Calculated properties

Q: What does vdW-DF2 give for Ba3ZnN2O (P4/mmm)?
A: The formation energy per atom is -1.5 eV per atom.

Task: estimate the r2SCAN+rVV10 result for Sc4InAlN6 (Amm2) (remark: doubtful: it includes the strain energy of another functional's geometry).
Answer: formation energy per atom -1.7 eV per atom

Q: What does PET-OMAD-S+D3(BJ) (machine-learned potential) give for ZrSe2Br2 (C2/m)?
A: The formation energy per atom is -1.3 eV per atom.

Q: What does SevenNet-0 (machine-learned potential) give for CuAg2C3N3S3 (Cm)?
A: The formation energy per atom is 0.2 eV per atom.

Q: What does r²SCAN give for Mg2Zr3TiO10 (Cm)?
A: The formation energy per atom is -3.4 eV per atom.

Q: What does LDA give for Sr2AlVO6 (Fm-3m) (remark: doubtful: it includes the strain energy of another functional's geometry)?
A: The formation energy per atom is -3.2 eV per atom.

Q: What does RPA@r2SCAN give for NbNi3Si4 (R3)?
A: The formation energy per atom is -0.2 eV per atom.

Task: estimate the r²SCAN result for HfMoSi4C6 (Pmm2).
Answer: formation energy per atom -0.1 eV per atom

Q: What does SCAN give for Fr2CuAgS4 (Amm2) (remark: doubtful: it includes the strain energy of another functional's geometry)?
A: The formation energy per atom is -0.6 eV per atom.

Q: What does PET-OMat-S (machine-learned potential) give for AlPdAu6 (I4/mmm)?
A: The formation energy per atom is -0.2 eV per atom.

Q: What does r²SCAN give for SnZrSe4 (I-4)?
A: The formation energy per atom is -0.8 eV per atom.

Q: What does PBEsol give for SnHfO3 (P2_1/m)?
A: The formation energy per atom is -2.6 eV per atom.